Calculated properties

Ga6AlP2As5 [No. 8] was studied in GFN1-xTB (tight binding), where its Θ_D (elastic) equals 299.9 K.